First-principles data

Nb₂Pd₃Se₈ [Pbam, No. 55], T/K = 300 by r2SCAN → median velocity of phonons carrying heat along the best-conducting direction 2.0 km s⁻¹, τ_median of heat carriers along the axis of largest κ 30 ps
V₃MoS₈ [Cm, No. 8], T/K = 300 by r²SCAN+rVV10 → v_median of heat carriers along the axis of smallest κ 1.8 km s⁻¹, τ_median of heat carriers along the axis of smallest κ 55 ps
chromium silicon telluride [R3̄, No. 148], T/K = 600 by r²SCAN+rVV10 → median velocity of phonons carrying heat along the best-conducting direction 1.8 km s⁻¹, τ_median of heat carriers along the axis of largest κ 20 ps
InSiS₃ [P3̄1m, No. 162], T/K = 600 by r²SCAN+rVV10 → median velocity of phonons carrying heat along the best-conducting direction 2.9 km s⁻¹, τ_median of heat carriers along the axis of largest κ 12 ps
potassium triniobate [Cmcm, No. 63], T/K = 600 by r2SCAN → v_median of heat carriers along the axis of smallest κ 2.3 km s⁻¹, τ_median of heat carriers along the axis of smallest κ 12 ps
BaMnO₂Se [Cmcm, No. 63], T/K = 300 by r2SCAN → v_median of heat carriers along the axis of smallest κ 1.5 km s⁻¹, τ_median of heat carriers along the axis of smallest κ 11 ps
AsSBr [P2₁/c, No. 14], T/K = 300 by r²SCAN+rVV10 → v_median of heat carriers along the axis of smallest κ 0.87 km s⁻¹, τ_median of heat carriers along the axis of smallest κ 8.5 ps
Y₂CuP₂O [C2/m, No. 12], T/K = 300 by r2SCAN → median velocity of phonons carrying heat along the best-conducting direction 2.3 km s⁻¹, τ_median of heat carriers along the axis of largest κ 7.8 ps
SrMg₂WN₄ [Pmn2₁, No. 31], T/K = 300 by r2SCAN → median velocity of phonons carrying heat along the best-conducting direction 3.0 km s⁻¹, τ_median of heat carriers along the axis of largest κ 29 ps
KZnAs [P6₃/mmc, No. 194], T/K = 600 by r²SCAN+rVV10 → v_median of heat carriers along the axis of smallest κ 1.6 km s⁻¹, τ_median of heat carriers along the axis of smallest κ 4.6 ps
copper tungstate [P1̄, No. 2], T/K = 600 by r2SCAN → v_median of heat carriers along the axis of smallest κ 1.5 km s⁻¹, τ_median of heat carriers along the axis of smallest κ 6.9 ps
NaCrSeS [R3m, No. 160], T/K = 300 by r2SCAN → median velocity of phonons carrying heat along the best-conducting direction 2.0 km s⁻¹, τ_median of heat carriers along the axis of largest κ 7.2 ps
CrB-type YGe [Cmcm, No. 63], T/K = 300 by r2SCAN → median velocity of phonons carrying heat along the best-conducting direction 1.8 km s⁻¹, τ_median of heat carriers along the axis of largest κ 15 ps
CoMn4O8 [C2/m], at 600 K by r²SCAN+U → median velocity of phonons carrying heat along the best-conducting direction 3.2 km s⁻¹, τ_median of heat carriers along the axis of largest κ 2.0 ps
YAu₂(SO₄)₄ [C2/m, No. 12], T/K = 600 by r2SCAN → v_median of heat carriers along the axis of smallest κ 1.6 km s⁻¹, τ_median of heat carriers along the axis of smallest κ 3.7 ps
RbLiO [Pnma, No. 62], T/K = 300 by r2SCAN → v_median of heat carriers along the axis of smallest κ 1.3 km s⁻¹, τ_median of heat carriers along the axis of smallest κ 3.1 ps
CuZnP2O7 [P-1], at 600 K by r2SCAN → v_median of heat carriers along the axis of smallest κ 1.5 km s⁻¹, τ_median of heat carriers along the axis of smallest κ 4.5 ps
CrVS₃ [P2₁/m, No. 11], T/K = 600 by r2SCAN → v_median of heat carriers along the axis of smallest κ 2.2 km s⁻¹, τ_median of heat carriers along the axis of smallest κ 12 ps
mercury tungstate [C2/c, No. 15], T/K = 600 by r2SCAN → median velocity of phonons carrying heat along the best-conducting direction 1.6 km s⁻¹, τ_median of heat carriers along the axis of largest κ 4.2 ps
AgIn₂PSe₂ [I4̄m2, No. 119], T/K = 300 by r²SCAN+rVV10 → median velocity of phonons carrying heat along the best-conducting direction 1.2 km s⁻¹, τ_median of heat carriers along the axis of largest κ 5.7 ps
CaMg₃Si₄O₁₂ [C2, No. 5], T/K = 300 by r2SCAN → v_median of heat carriers along the axis of smallest κ 3.0 km s⁻¹, τ_median of heat carriers along the axis of smallest κ 6.4 ps
La₄N₂Te₂S [C2/m, No. 12], T/K = 600 by r²SCAN+rVV10 → v_median of heat carriers along the axis of smallest κ 1.4 km s⁻¹, τ_median of heat carriers along the axis of smallest κ 6.7 ps
KGdTe₄ [P4/nbm, No. 125], T/K = 600 by r²SCAN+rVV10 → v_median of heat carriers along the axis of smallest κ 1.0 km s⁻¹, τ_median of heat carriers along the axis of smallest κ 9.1 ps
VSbSe₃ [Pnma, No. 62], T/K = 600 by r²SCAN+rVV10 → v_median of heat carriers along the axis of smallest κ 1.3 km s⁻¹, τ_median of heat carriers along the axis of smallest κ 15 ps
As₂TeSe₆ [C2/m, No. 12], T/K = 300 by r²SCAN+rVV10 → median velocity of phonons carrying heat along the best-conducting direction 1.6 km s⁻¹, τ_median of heat carriers along the axis of largest κ 8.9 ps
KPt₂Se₃ [R3̄m, No. 166], T/K = 300 by r²SCAN+rVV10 → v_median of heat carriers along the axis of smallest κ 0.79 km s⁻¹, τ_median of heat carriers along the axis of smallest κ 38 ps
Rb2CuTaS4 [Fddd], at 300 K by r²SCAN+rVV10 → v_median of heat carriers along the axis of smallest κ 1.1 km s⁻¹, τ_median of heat carriers along the axis of smallest κ 11 ps
HgCdO2 [C2/m], at 300 K by r2SCAN → median velocity of phonons carrying heat along the best-conducting direction 2.3 km s⁻¹, τ_median of heat carriers along the axis of largest κ 30 ps
ZrAl₈C₇ [R3̄m, No. 166], T/K = 600 by r2SCAN → v_median of heat carriers along the axis of smallest κ 4.7 km s⁻¹, τ_median of heat carriers along the axis of smallest κ 12 ps
RbBS₃ [P2₁/c, No. 14], T/K = 300 by r2SCAN → v_median of heat carriers along the axis of smallest κ 1.3 km s⁻¹, τ_median of heat carriers along the axis of smallest κ 6.6 ps
TiNF [Pmmn], at 300 K by r²SCAN+rVV10 → median velocity of phonons carrying heat along the best-conducting direction 4.4 km s⁻¹, τ_median of heat carriers along the axis of largest κ 5.3 ps
BSF [P2₁/m, No. 11], T/K = 300 by r²SCAN+rVV10 → median velocity of phonons carrying heat along the best-conducting direction 4.4 km s⁻¹, τ_median of heat carriers along the axis of largest κ 2.5 ps